Computed values

- CoNi4 (I4/m): r²SCAN compression modulus 219 GPa
- NpZrC<sub>2</sub> (R-3m): r²SCAN compression modulus 185 GPa
- Na<sub>3</sub>Sc<sub>8</sub>Zr<sub>3</sub>S<sub>16</sub> (R3m): GGA-PBEsol compression modulus 64 GPa
- SnRuTe (P2<sub>1</sub>/c): r2SCAN+rVV10 compression modulus 116 GPa
- K<sub>2</sub>MgSe<sub>2</sub> (Ibam): r2SCAN+rVV10 compression modulus 25 GPa
- Na3SbO (P1): r²SCAN compression modulus 24 GPa
- Ru<sub>5</sub>Al<sub>3</sub> (Im-3m): r²SCAN compression modulus 239 GPa
- PbPtTeO<sub>6</sub> (P-31c): r²SCAN compression modulus 111 GPa
- Cd2Sn2Sb3As (C2): r2SCAN+rVV10 compression modulus 48 GPa
- orthorhombic GeS (Pnma): r2SCAN+D4 compression modulus 30 GPa; vs measured: bulk modulus 40.7 GPa (alpha-SnS type)
- HgInAs2 (P-4m2): r2SCAN+rVV10 compression modulus 56 GPa
- Ag<sub>2</sub>Hg<sub>2</sub>PdF<sub>18</sub> (P-3): r2SCAN+rVV10 compression modulus 29 GPa
- CsZr6Te2 (I4/mmm): GGA-PBEsol compression modulus 63 GPa
- RhTiVO6 (P21): r²SCAN compression modulus 163 GPa
- InHf3S6 (P-31m): r²SCAN compression modulus 31 GPa
- RbSc<sub>4</sub>Zr<sub>3</sub>N<sub>8</sub> (C2/m): r²SCAN compression modulus 180 GPa
- Au2GeP3 (Pc): r²SCAN compression modulus 91 GPa
- Cs<sub>2</sub>CuGaP<sub>2</sub> (P4<sub>2</sub>/m): r²SCAN compression modulus 27 GPa
- V<sub>5</sub>O<sub>9</sub> (C2/m): r²SCAN compression modulus 134 GPa
- Pd<sub>2</sub>IrSbTe<sub>2</sub> (Pnma): GGA-PBEsol compression modulus 127 GPa
- Ti<sub>3</sub>V<sub>5</sub>Co<sub>8</sub>Cu<sub>3</sub>Si<sub>8</sub> (Pmm2): r²SCAN compression modulus 204 GPa
- K<sub>6</sub>Tl<sub>3</sub>Hg<sub>10</sub>VS<sub>20</sub> (C2): r2SCAN+rVV10 compression modulus 24 GPa
- TiRh<sub>3</sub> (Pm-3m): r²SCAN compression modulus 253 GPa
- MoAs23Te12Se24 (Pm): r2SCAN+rVV10 compression modulus 27 GPa